r²SCAN run on GaSb, Al substitutional on Ga, charge state q = 0 finished: on-site IFC of Al (isotropic) = 8.4 eV/Å²
HSE run on cubic diamond (C), substitutional Al dopant, in the q = -1 charge state finished: on-site IFC of Al (isotropic) = 44.0 eV/Å²
r²SCAN run on bixbyite In2O3 [Ia-3], Al on In's site, S6-symmetric In site, charge +2 finished: on-site force constant of Al along the softest direction = 8.3 eV/Å², on-site force constant of Al along the intermediate principal axis = 19.1 eV/Å², Al self-force constant along the stiffest principal axis = 24.6 eV/Å²
r²SCAN run on cubic BAs, Al in an interstitial position, in the q = +1 charge state (remark: rough, as its electronic state depends on the k-points) finished: on-site force constant of Al along the softest direction = 14.5 eV/Å², on-site force constant of Al along the intermediate principal axis = 14.5 eV/Å², Al self-force constant along the stiffest principal axis = 16.0 eV/Å²
GGA-PBEsol run on c-BP, Al in an interstitial position, in the q = +3 charge state (remark: from a small supercell, whose images affect the defect strongly) finished: on-site IFC of Al (isotropic) = 19.8 eV/Å²
r²SCAN run on 4H-SiC, Al substitutional on C, 4H, C(h) site, charge state +1, 2 unpaired electrons finished: on-site force constant of Al along the softest direction = 15.0 eV/Å², on-site force constant of Al along the intermediate principal axis = 15.0 eV/Å², Al self-force constant along the stiffest principal axis = 23.3 eV/Å²
HSE run on zinc-blende AlP [F-43m] finished: on-site IFC of Al (isotropic) = 11.4 eV/Å²
HSE run on zinc-blende GaAs [F-43m], Al on Ga's site, neutral finished: on-site IFC of Al (isotropic) = 10.4 eV/Å²
r²SCAN run on Si, Al in an interstitial position, in the q = +1 charge state finished: on-site IFC of Al (isotropic) = 8.2 eV/Å²
HSE run on zinc-blende GeSi [F-43m], Al on Si's site, ordered model, charge -1 finished: on-site IFC of Al (isotropic) = 11.5 eV/Å²
HSE run on Ge, substitutional Al dopant, in the q = -1 charge state finished: on-site IFC of Al (isotropic) = 11.0 eV/Å²
HSE run on wurtzite GaN [P63mc], interstitial Al, charge +3 finished: on-site force constant of Al along the softest direction = 13.7 eV/Å², on-site force constant of Al along the intermediate principal axis = 22.1 eV/Å², Al self-force constant along the stiffest principal axis = 22.1 eV/Å²
GGA-PBEsol run on MgO, Al substitutional on Mg, in the q = +1 charge state finished: on-site IFC of Al (isotropic) = 16.3 eV/Å²
GGA-PBEsol run on rutile SnO2 [P4_2/mnm], Al substitutional on Sn, in the q = -1 charge state finished: on-site force constant of Al along the softest direction = 10.1 eV/Å², on-site force constant of Al along the intermediate principal axis = 11.9 eV/Å², Al self-force constant along the stiffest principal axis = 17.3 eV/Å²